Relaxed structures from a DFT study of an Al vacancy near the interface of SiO2 on the polar faces of Al0.25Ga0.75N

They can include metastable forms and reference structures, such as a clean host or a free molecule. Learned potentials proposed many of the starting structures, and made any amorphous part.

A periodic cell (Al19Ga59H6N75O73Si33, net moment 1 μB), relaxed in r2SCAN:
265
Lattice="11.4786 0 0 -0.4415 11.4701 0 0.8757 -0.6175 24.9292" pbc="T T T"
N 8.504 7.191 0.5
N 2.291 8.847 0.45
N 6.449 4.664 0.58
N 3.032 5.625 0.599
N 4.612 11.074 0.574
N 9.399 4.162 0.657
N 0.142 6.452 0.698
N 5.465 8.098 0.674
N 7.806 10.333 0.846
N 1.877 0.417 0.864
N 10.373 1.132 0.929
N 7.23 1.876 0.861
N 4.129 2.693 0.937
N 1.014 3.378 0.852
N 10.758 9.574 0.851
Ga 10.284 7.728 1.236
Ga 4.108 9.296 1.223
Ga 6.788 0.058 1.337
Ga 3.745 0.841 1.299
Ga 11.149 4.701 1.329
Ga 8.054 5.447 1.259
Ga 1.9 7.068 1.265
Ga 7.194 8.521 1.315
Al 1.054 10.072 1.288
Ga 9.011 2.396 1.39
Ga 2.774 3.929 1.442
Al 9.486 10.86 1.447
Al 0.586 1.646 1.463
Ga 5.898 3.121 1.5
N 8.037 5.459 3.233
N 1.969 7.024 3.247
N 10.274 7.731 3.217
N 4.101 9.249 3.235
N 1.103 9.992 3.206
N 6.775 0.092 3.298
N 3.726 0.869 3.281
N 0.627 1.648 3.326
N 8.976 2.414 3.34
N 11.17 4.698 3.278
N 7.173 8.504 3.271
N 9.451 10.806 3.32
N 5.91 3.208 3.404
N 2.803 3.999 3.361
N 5.007 6.23 3.552
Ga 1.954 0.336 3.881
Ga 10.324 1.133 3.933
Ga 1.022 3.438 3.949
Ga 9.395 4.215 3.921
Al 6.348 4.959 3.931
Al 3.223 5.749 3.918
Ga 0.157 6.491 3.873
Ga 8.512 7.238 3.897
Al 5.435 8.037 3.86
Al 2.387 8.771 3.886
Ga 10.785 9.511 3.87
Ga 7.667 10.286 3.921
Ga 4.572 11.036 3.919
Ga 7.215 1.872 3.962
Ga 4.123 2.661 3.953
N 1.941 0.35 5.828
N 6.338 4.972 5.83
N 3.22 5.762 5.825
N 0.187 6.46 5.85
N 5.421 8.049 5.792
N 2.405 8.747 5.816
N 10.778 9.522 5.819
N 10.321 1.124 5.869
N 7.195 1.846 5.901
N 4.117 2.659 5.89
N 0.995 3.452 5.88
N 9.446 4.224 5.87
N 8.527 7.254 5.853
N 7.628 10.322 5.882
N 4.601 11.022 5.89
Al 1.924 6.996 6.432
Al 6.768 0.096 6.488
Ga 3.702 0.849 6.485
Ga 0.619 1.63 6.477
Ga 8.983 2.407 6.459
Ga 5.902 3.188 6.498
Ga 2.78 3.963 6.465
Al 11.186 4.707 6.457
Ga 8.09 5.473 6.526
Ga 5.014 6.259 6.491
Ga 10.307 7.753 6.464
Ga 7.183 8.518 6.503
Al 4.142 9.269 6.457
Ga 1.059 10.041 6.461
Ga 9.435 10.791 6.454
N 11.188 4.677 8.342
N 1.932 6.971 8.332
N 6.765 0.116 8.386
N 3.676 0.895 8.441
N 0.655 1.586 8.422
N 8.982 2.394 8.38
N 2.814 3.926 8.399
N 10.283 7.78 8.413
N 4.182 9.242 8.373
N 1.072 10.104 8.429
N 9.445 10.776 8.392
N 5.87 3.233 8.451
N 8.042 5.452 8.477
N 5.065 6.254 8.497
N 7.14 8.49 8.47
Ga 2.385 8.769 8.926
Ga 10.315 1.111 8.98
Ga 7.214 1.916 9.032
Al 4.121 2.683 8.95
Ga 1.035 3.4 9.044
Ga 9.422 4.173 9.027
Ga 3.28 5.694 9.035
Ga 0.122 6.472 8.951
Ga 7.665 10.291 9.008
Ga 4.566 11.052 9.035
Al 1.963 0.378 9.057
Al 6.324 4.96 9.137
Ga 8.522 7.25 9.112
Ga 10.784 9.546 9.083
Al 5.427 8.016 9.153
N 4.091 2.735 10.787
N 10.307 1.126 10.885
N 9.44 4.109 10.938
N 0.159 6.496 10.876
N 2.366 8.694 10.863
N 7.7 10.297 10.927
N 1.998 0.397 11.008
N 7.261 1.922 10.983
N 0.998 3.316 10.989
N 3.209 5.729 11.024
N 4.538 11.03 11.025
N 6.322 4.938 11.1
N 8.543 7.25 11.053
N 10.834 9.585 11.084
Al 1.881 6.961 11.196
N 5.348 8.085 11.15
Ga 6.8 0.119 11.53
Ga 3.811 1.009 11.52
Ga 11.204 4.679 11.529
Ga 9.44 10.838 11.544
Al 0.557 1.547 11.57
Al 9.027 2.375 11.566
Ga 5.826 3.089 11.585
Ga 1.185 10.059 11.586
Ga 2.754 3.899 11.661
Ga 8.167 5.414 11.668
Ga 7.224 8.546 11.691
Al 3.949 9.342 11.665
Ga 4.981 6.22 11.805
Ga 10.337 7.747 11.752
O 5.073 1.972 13.036
O 2.676 9.757 13.115
O 11.72 0.959 13.187
H 2.803 3.789 13.18
O 6.953 -0.061 13.3
O 9.314 2.133 13.258
O 11.396 5.14 13.27
H 10.543 7.86 13.267
O 8.7 5.259 13.384
O 7.533 8.915 13.46
O 4.996 6.029 13.632
O 9.097 11.036 13.744
Si 10.302 1.083 13.967
Si 7.511 10.41 14.046
Si 10.089 5.236 14.196
Si 5.207 2.266 14.648
O 3.277 7.692 14.606
Si 3.009 9.276 14.684
O 6.386 3.406 14.77
O 4.404 10.036 14.909
Si 4.145 6.356 14.962
O 3.733 2.712 15.146
O 10.155 3.996 15.227
O 3.002 5.228 15.248
O 10.104 6.547 15.185
O 10.63 1.454 15.504
O 5.612 1.011 15.569
O 6.931 10.474 15.568
O 1.155 3.236 15.686
Si 2.691 3.745 15.823
O 1.895 9.535 15.826
O 7.758 5.582 15.896
Si 5.383 10.909 15.857
Si 11.069 2.951 16.018
Si 7.124 4.068 16.067
O 5.046 6.589 16.332
Si 8.952 6.661 16.295
O 8.637 8.258 16.524
O 8.133 3 16.744
O 10.924 9.645 16.651
O 5.921 4.271 17.14
Si 0.971 9.379 17.169
O 4.897 10.549 17.347
O 2.978 3.775 17.393
Si 9.475 9.384 17.356
O 10.623 3.061 17.584
O 8.617 10.738 17.634
Si 5.588 5.768 17.662
O 9.468 6.173 17.753
O 1.073 7.919 17.914
Si 9.066 2.96 18.082
O 1.444 10.519 18.241
O 6.918 6.279 18.492
Si 3.132 4.604 18.749
O 4.384 5.638 18.724
O 8.883 1.581 18.882
Si 8.427 5.776 18.933
O 9.877 8.899 18.853
Si 4.932 11 18.899
Si 8.474 0.03 18.965
O 1.826 5.529 18.978
O 4.481 0.878 19.089
O 8.57 4.16 19.07
O 6.898 -0.073 19.171
Si 1.379 7.054 19.282
Si 1.688 -0.382 19.763
O 3.404 3.426 19.811
O 4.448 9.714 19.782
O 2.095 1.173 19.949
O 2.598 7.807 20.026
Si 3.583 1.841 20.059
Si 9.956 9.829 20.191
O 11.192 10.86 20.181
O 8.902 6.486 20.3
O 11.574 6.869 20.275
O 8.658 10.771 20.274
Si 3.273 9.101 20.723
O 2.155 10.269 20.818
Si 10.189 7.112 21.068
O 10.057 8.707 21.327
O 4.339 1.856 21.481
O 5.768 -0.314 22.071
O 3.648 8.651 22.246
Si 5.249 1.112 22.565
O 10.117 6.453 22.58
O 6.177 8.586 23.079
O 8.819 4.068 23.247
O 5.377 4.173 23.189
O 1.559 7.315 23.238
O 6.461 1.901 23.299
O 11.52 4.254 23.268
O 2.77 4.719 23.298
O 10.218 1.898 23.375
O 7.422 6.231 23.447
O 1.561 0.885 23.49
Ga 6.022 10.309 23.503
O 8.196 -0.579 23.567
Ga 7.062 3.664 23.585
O 4.712 6.61 23.583
O 8.754 8.334 23.563
Si 2.701 8.385 23.556
O 10.346 10.348 23.602
O 4.139 0.649 23.729
Ga 1.185 5.583 23.675
Si 8.966 6.754 23.691
O 2.005 9.867 23.665
Si 10.226 3.45 23.757
Si 4.243 5.079 23.784
Ga 11.3 0.581 23.878
Si 6.186 7.241 23.901
Si 2.724 -0.054 24.031
Si 8.875 9.859 24.004
H 8.06 1.234 24.765
H 1.928 2.742 24.756
H 11.574 9.052 24.759
H 5.091 2.128 24.852

A periodic cell (Al19Ga59H6N75O73Si33, charge +4, net moment 1 μB), relaxed in r2SCAN:
265
Lattice="11.4786 0 0 -0.4415 11.4701 0 0.8757 -0.6175 24.9292" pbc="T T T"
N 8.6 7.241 0.485
N 2.378 8.837 0.454
N 4.654 11.116 0.545
N 5.559 8.148 0.649
N 9.5 4.2 0.696
N 1.922 0.435 0.835
N 7.262 2.008 0.761
N 0.294 6.457 0.784
N 10.812 9.609 0.82
N 7.85 10.406 0.824
N 10.413 1.166 0.893
N 4.109 2.715 0.893
N 1.075 3.396 0.894
N 3.661 5.877 1.194
Ga 10.413 7.777 1.241
Ga 4.175 9.334 1.2
Ga 6.822 0.101 1.299
Ga 3.758 0.822 1.31
Ga 7.274 8.588 1.3
Al 1.112 10.093 1.265
Ga 9.071 2.419 1.393
Ga 11.259 4.725 1.419
Ga 8.406 5.583 1.356
Ga 1.977 7.154 1.422
Al 9.535 10.896 1.436
Al 0.624 1.647 1.464
Ga 5.851 3.018 1.458
Ga 2.782 3.916 1.542
N 4.86 5.987 1.823
N 8.038 5.498 3.207
N 4.863 6.197 3.169
N 10.286 7.76 3.209
N 7.178 8.527 3.248
N 4.111 9.266 3.21
N 1.124 10.023 3.188
N 6.789 0.142 3.253
N 3.744 0.899 3.271
N 0.639 1.665 3.322
N 8.988 2.439 3.321
N 5.912 3.264 3.308
N 11.179 4.724 3.333
N 9.468 10.829 3.302
N 2.794 4.015 3.419
N 1.936 7.08 3.353
Ga 1.964 0.356 3.901
Al 6.354 4.988 3.895
Ga 0.133 6.531 3.948
Ga 8.532 7.311 3.925
Al 5.446 8.11 3.851
Al 2.391 8.829 3.936
Ga 10.809 9.549 3.884
Ga 7.684 10.333 3.918
Ga 4.595 11.069 3.922
Ga 10.34 1.144 3.95
Ga 7.239 1.901 3.959
Ga 4.125 2.673 3.985
Ga 1.005 3.432 4.011
Ga 9.414 4.213 3.964
Al 3.127 5.776 3.993
N 5.416 8.042 5.739
N 1.95 0.377 5.832
N 6.321 5.014 5.763
N 3.229 5.789 5.844
N 2.412 8.784 5.838
N 10.787 9.548 5.82
N 10.323 1.149 5.871
N 7.195 1.884 5.877
N 4.131 2.684 5.89
N 0.994 3.474 5.917
N 9.439 4.25 5.883
N 0.183 6.487 5.891
N 8.533 7.282 5.851
N 7.629 10.349 5.863
N 4.614 11.042 5.873
Al 6.774 0.125 6.494
Ga 3.711 0.865 6.506
Ga 0.622 1.642 6.513
Ga 8.986 2.426 6.484
Ga 5.908 3.223 6.507
Ga 2.785 3.982 6.498
Al 11.184 4.734 6.5
Ga 8.08 5.504 6.529
Ga 5.013 6.281 6.523
Al 1.925 7.033 6.467
Ga 10.312 7.791 6.504
Ga 7.18 8.546 6.505
Al 4.15 9.29 6.466
Ga 1.063 10.074 6.498
Ga 9.441 10.813 6.472
N 1.934 6.993 8.349
N 6.772 0.143 8.38
N 3.684 0.917 8.443
N 0.658 1.601 8.441
N 8.985 2.416 8.395
N 5.875 3.26 8.442
N 2.818 3.947 8.414
N 11.184 4.702 8.375
N 10.287 7.808 8.438
N 4.193 9.261 8.367
N 1.077 10.129 8.446
N 9.451 10.798 8.397
N 8.038 5.476 8.47
N 5.068 6.274 8.495
N 7.14 8.513 8.458
Ga 10.318 1.126 9.011
Ga 7.216 1.935 9.05
Al 4.128 2.702 8.964
Ga 9.414 4.199 9.04
Ga 0.13 6.501 8.986
Ga 2.393 8.794 8.95
Ga 7.672 10.317 9.02
Al 1.974 0.398 9.091
Ga 1.037 3.412 9.058
Al 6.323 4.979 9.147
Ga 3.278 5.72 9.055
Ga 8.522 7.278 9.118
Ga 10.793 9.578 9.123
Ga 4.573 11.072 9.05
Al 5.429 8.04 9.167
N 4.092 2.763 10.796
N 10.307 1.142 10.906
N 0.167 6.521 10.909
N 2.374 8.716 10.871
N 7.708 10.313 10.928
N 2.011 0.424 11.028
N 7.263 1.941 10.992
N 0.992 3.331 11
N 9.453 4.123 10.965
N 3.213 5.749 11.034
N 4.542 11.049 11.022
N 6.328 4.952 11.1
N 8.545 7.268 11.058
N 10.844 9.612 11.115
Al 1.892 6.992 11.242
N 5.352 8.1 11.151
Ga 6.798 0.131 11.538
Ga 11.225 4.704 11.542
Ga 3.824 1.031 11.567
Al 0.561 1.554 11.6
Al 9.023 2.378 11.604
Ga 5.829 3.1 11.603
Ga 2.762 3.924 11.644
Ga 1.203 10.087 11.642
Ga 9.438 10.854 11.602
Ga 8.143 5.457 11.661
Ga 7.216 8.572 11.697
Al 3.952 9.368 11.677
Ga 4.983 6.245 11.822
Ga 10.34 7.78 11.774
O 5.054 1.93 13.008
O 2.641 9.797 13.103
O 11.723 0.955 13.206
H 2.724 3.81 13.179
O 6.96 -0.058 13.3
O 9.326 2.143 13.287
O 11.41 5.116 13.29
H 10.507 7.864 13.296
O 8.743 5.181 13.359
O 7.546 8.914 13.458
O 5.002 5.987 13.628
O 9.099 11.037 13.728
Si 10.309 1.081 13.994
Si 7.511 10.408 14.053
Si 10.13 5.202 14.243
O 3.254 7.668 14.495
Si 5.178 2.23 14.63
O 6.372 3.357 14.734
Si 2.99 9.253 14.655
O 4.409 9.981 14.848
Si 4.111 6.341 14.934
O 3.696 2.706 15.069
O 2.959 5.215 15.198
O 10.071 6.544 15.16
O 10.163 3.979 15.267
O 5.551 0.971 15.549
O 10.621 1.432 15.533
O 6.919 10.468 15.562
O 1.141 3.214 15.708
Si 2.675 3.731 15.794
O 7.739 5.55 15.802
O 1.88 9.488 15.796
Si 5.355 10.869 15.82
Si 7.098 4.036 16.032
Si 11.066 2.918 16.066
O 4.984 6.584 16.317
Si 8.903 6.641 16.272
O 8.587 8.229 16.501
O 10.891 9.585 16.611
O 8.114 2.989 16.729
O 5.895 4.269 17.091
Si 0.938 9.312 17.123
O 3.025 3.758 17.348
Si 9.444 9.35 17.327
O 4.848 10.483 17.292
O 10.593 3.034 17.618
Si 5.553 5.758 17.634
O 8.603 10.712 17.611
O 9.425 6.117 17.714
O 1.049 7.844 17.846
Si 9.026 2.928 18.081
O 1.404 10.422 18.224
O 6.896 6.262 18.449
Si 3.121 4.58 18.711
O 4.379 5.606 18.728
O 9.836 8.849 18.825
Si 4.89 10.96 18.829
Si 8.431 -0.005 18.932
O 8.831 1.55 18.88
O 1.808 5.488 18.942
Si 8.39 5.737 18.903
O 4.428 0.838 19.011
O 6.85 -0.102 19.117
O 8.513 4.122 19.077
Si 1.358 7.014 19.223
Si 1.634 -0.452 19.722
O 4.418 9.685 19.734
O 1.993 1.123 19.819
O 3.35 3.384 19.77
Si 3.47 1.784 19.925
O 2.554 7.784 19.997
O 11.553 6.844 20.22
Si 9.9 9.782 20.159
O 8.604 10.73 20.249
O 11.154 10.788 20.186
O 8.879 6.419 20.288
Si 3.248 9.075 20.667
O 2.143 10.259 20.807
Si 10.177 7.077 21.005
O 9.989 8.658 21.305
O 4.127 1.731 21.407
O 5.748 -0.401 21.988
O 3.68 8.611 22.197
Si 5.168 1.027 22.358
O 10.164 6.429 22.546
O 6.443 1.969 22.759
Ga 7.249 3.49 23.129
O 6.183 8.577 23.053
O 1.753 7.158 23.251
O 10.3 1.952 23.385
O 11.707 4.264 23.357
O 7.541 6.247 23.414
Ga 6.035 10.307 23.44
O 1.637 0.883 23.468
O 8.887 4.076 23.467
Si 2.782 8.349 23.52
O 8.195 -0.535 23.567
O 4.919 6.434 23.615
O 8.793 8.37 23.597
O 10.371 10.387 23.55
O 4.223 0.638 23.693
Si 9.064 6.798 23.654
O 2.074 9.826 23.683
Ga 11.374 0.595 23.826
Si 10.386 3.483 23.807
Ga 1.512 5.462 23.808
Si 6.317 7.251 23.873
Si 2.792 -0.07 23.994
O 3.174 4.529 23.998
Si 8.908 9.914 23.973
O 5.968 4.105 24.242
Si 4.658 5.023 24.31
H 8.144 1.265 24.67
H 11.617 9.083 24.728
H 4.96 2.119 24.807
H 2.018 2.783 24.801

A periodic cell (Al19Ga59H6N75O73Si33, charge +1), relaxed in r2SCAN:
265
Lattice="11.4786 0 0 -0.4415 11.4701 0 0.8757 -0.6175 24.9292" pbc="T T T"
N 2.376 8.858 0.449
N 8.608 7.284 0.509
N 4.632 11.169 0.545
N 5.574 8.284 0.615
N 9.471 4.252 0.706
N 0.328 6.482 0.799
N 10.806 9.645 0.828
N 7.834 10.508 0.837
N 1.914 0.457 0.852
N 10.382 1.218 0.918
N 7.136 2.206 0.855
N 4.089 2.73 0.943
N 1.05 3.414 0.89
N 3.619 5.698 1.117
Ga 4.185 9.377 1.202
Ga 6.782 0.24 1.294
Ga 3.771 0.884 1.333
Ga 10.439 7.794 1.25
Ga 7.253 8.664 1.296
Al 1.12 10.102 1.276
Ga 9 2.472 1.407
Ga 11.252 4.749 1.413
Ga 8.354 5.625 1.381
Ga 2.101 7.1 1.397
Al 9.524 10.937 1.45
Al 0.613 1.677 1.474
Ga 2.772 3.97 1.534
Ga 5.711 3.472 1.556
N 5.015 5.635 1.755
N 8.039 5.481 3.241
N 4.975 6.097 3.223
N 10.313 7.747 3.217
N 7.197 8.525 3.241
N 4.125 9.253 3.207
N 1.133 10.002 3.195
N 6.79 0.137 3.257
N 3.744 0.872 3.296
N 0.637 1.651 3.332
N 8.986 2.436 3.341
N 11.188 4.714 3.333
N 2.007 7.036 3.343
N 9.473 10.824 3.312
N 5.911 3.227 3.433
N 2.794 3.969 3.441
Al 5.439 7.98 3.744
Ga 1.969 0.342 3.897
Ga 10.336 1.145 3.948
Ga 0.188 6.513 3.924
Ga 8.54 7.299 3.914
Al 2.418 8.795 3.915
Ga 10.815 9.538 3.878
Ga 7.672 10.321 3.902
Ga 4.604 11.037 3.913
Ga 7.217 1.898 3.959
Ga 4.131 2.65 4.003
Ga 1.026 3.423 4.007
Ga 9.419 4.213 3.964
Al 6.331 4.965 3.966
Al 3.244 5.718 3.961
N 5.425 8.006 5.703
N 1.955 0.354 5.835
N 6.351 4.989 5.834
N 3.248 5.759 5.844
N 8.547 7.262 5.847
N 2.422 8.758 5.828
N 10.796 9.53 5.819
N 10.331 1.13 5.874
N 7.208 1.855 5.896
N 4.134 2.654 5.923
N 1 3.45 5.92
N 9.454 4.231 5.889
N 0.201 6.466 5.879
N 7.635 10.328 5.859
N 4.624 11.016 5.876
Al 1.946 6.999 6.446
Al 4.172 9.254 6.434
Al 6.783 0.103 6.488
Ga 3.719 0.837 6.501
Ga 0.629 1.625 6.506
Ga 8.992 2.407 6.478
Ga 5.92 3.195 6.513
Ga 2.793 3.962 6.493
Al 11.198 4.712 6.489
Ga 8.1 5.485 6.542
Ga 5.027 6.261 6.518
Ga 10.325 7.766 6.484
Ga 7.175 8.518 6.473
Ga 1.076 10.047 6.481
Ga 9.443 10.793 6.458
N 1.945 6.968 8.338
N 6.778 0.117 8.38
N 3.69 0.887 8.446
N 0.666 1.58 8.44
N 8.993 2.393 8.389
N 2.824 3.923 8.416
N 11.197 4.679 8.364
N 10.296 7.783 8.421
N 7.147 8.487 8.443
N 4.204 9.233 8.351
N 1.086 10.103 8.437
N 9.457 10.774 8.389
N 5.884 3.234 8.456
N 8.054 5.454 8.481
N 5.078 6.252 8.502
Ga 2.405 8.767 8.924
Ga 10.324 1.106 8.995
Ga 7.225 1.913 9.041
Al 4.133 2.678 8.958
Ga 9.432 4.173 9.043
Ga 3.289 5.693 9.05
Ga 0.136 6.475 8.969
Ga 7.675 10.286 9.003
Ga 4.58 11.043 9.034
Al 1.977 0.374 9.077
Ga 1.044 3.396 9.064
Al 6.337 4.958 9.148
Ga 8.531 7.253 9.112
Ga 10.798 9.548 9.098
Al 5.441 8.014 9.154
N 4.101 2.73 10.789
N 10.315 1.12 10.895
N 9.447 4.104 10.948
N 0.171 6.494 10.891
N 2.381 8.69 10.853
N 7.711 10.289 10.918
N 2.011 0.395 11.021
N 7.268 1.916 10.987
N 1.006 3.312 11.003
N 3.219 5.726 11.03
N 8.553 7.245 11.049
N 4.547 11.023 11.018
N 6.33 4.933 11.102
N 5.359 8.079 11.143
N 10.847 9.581 11.092
Al 1.894 6.961 11.207
Ga 6.808 0.109 11.523
Ga 3.826 1.006 11.538
Ga 11.213 4.675 11.543
Al 0.566 1.54 11.584
Al 9.034 2.369 11.575
Ga 5.832 3.082 11.586
Ga 1.2 10.054 11.601
Ga 9.448 10.831 11.556
Ga 2.765 3.894 11.665
Ga 8.173 5.411 11.672
Ga 7.233 8.538 11.684
Al 3.961 9.336 11.655
Ga 4.991 6.215 11.808
Ga 10.344 7.745 11.762
O 5.062 1.937 13.026
O 2.652 9.749 13.099
O 11.723 0.952 13.199
H 2.82 3.782 13.182
O 6.954 -0.08 13.292
O 9.311 2.121 13.266
O 11.39 5.13 13.285
H 10.537 7.855 13.277
O 8.689 5.247 13.388
O 7.546 8.897 13.451
O 5.005 6.018 13.632
O 9.1 11.022 13.733
Si 10.301 1.07 13.971
Si 7.516 10.391 14.034
Si 10.077 5.221 14.203
Si 5.186 2.234 14.639
O 3.26 7.669 14.576
Si 2.986 9.251 14.66
O 6.361 3.377 14.762
Si 4.131 6.337 14.948
O 4.387 10.008 14.87
O 3.708 2.678 15.127
O 10.132 3.98 15.233
O 2.988 5.205 15.216
O 10.082 6.531 15.192
O 10.614 1.435 15.513
O 6.924 10.446 15.549
O 5.592 0.978 15.558
O 1.132 3.221 15.673
Si 2.67 3.724 15.79
O 1.857 9.5 15.79
Si 5.372 10.874 15.819
O 7.726 5.556 15.891
Si 11.05 2.935 16.019
Si 7.096 4.042 16.059
O 5.013 6.569 16.332
Si 8.917 6.635 16.289
O 8.581 8.227 16.517
O 10.873 9.603 16.623
O 8.107 2.977 16.741
O 5.893 4.247 17.134
Si 0.923 9.322 17.121
Si 9.425 9.355 17.335
O 4.888 10.488 17.302
O 2.964 3.762 17.358
O 10.6 3.044 17.586
O 8.575 10.714 17.621
Si 5.56 5.744 17.655
O 9.435 6.145 17.75
O 1.028 7.857 17.853
Si 9.042 2.935 18.075
O 1.4 10.436 18.214
O 6.888 6.247 18.499
Si 3.099 4.586 18.714
O 4.359 5.609 18.724
O 9.82 8.864 18.834
Si 4.892 10.972 18.838
Si 8.426 0.011 18.945
O 8.857 1.558 18.88
Si 8.399 5.744 18.926
O 4.414 0.844 18.986
O 1.793 5.504 18.959
O 6.844 -0.062 19.145
O 8.538 4.127 19.078
Si 1.344 7.032 19.236
Si 1.634 -0.442 19.716
O 4.412 9.696 19.733
O 1.992 1.133 19.811
O 3.343 3.39 19.768
Si 3.474 1.789 19.926
O 2.553 7.804 19.98
O 11.545 6.866 20.24
Si 9.895 9.798 20.167
O 11.148 10.805 20.164
O 8.883 6.424 20.311
O 8.601 10.746 20.257
Si 3.248 9.083 20.683
O 2.136 10.264 20.794
Si 10.17 7.093 21.042
O 9.991 8.68 21.31
O 4.148 1.728 21.387
O 5.672 -0.438 22.023
O 3.658 8.594 22.194
Si 5.17 1.025 22.372
O 10.143 6.47 22.575
O 6.508 1.909 22.663
O 6.202 8.586 22.962
Ga 7.224 3.457 23.109
O 1.681 7.241 23.268
O 10.309 2.004 23.383
O 11.647 4.343 23.355
O 1.627 0.905 23.479
O 8.845 4.084 23.453
O 7.541 6.297 23.452
Si 2.773 8.376 23.547
Ga 6.018 10.287 23.468
O 10.343 10.46 23.532
O 8.16 -0.495 23.571
O 4.911 6.484 23.635
O 8.823 8.432 23.621
O 4.205 0.718 23.701
Si 9.051 6.855 23.697
O 2.108 9.878 23.666
Si 10.351 3.532 23.825
O 3.107 4.609 23.836
Ga 1.476 5.522 23.81
Ga 11.364 0.649 23.871
Si 6.305 7.311 23.89
Si 2.796 -0.026 24.022
O 5.829 4.06 24.03
Si 8.889 9.983 23.997
Si 4.589 5.045 24.262
H 11.613 9.109 24.736
H 8.016 1.494 24.763
H 2.003 2.804 24.799
H 4.971 2.159 24.859
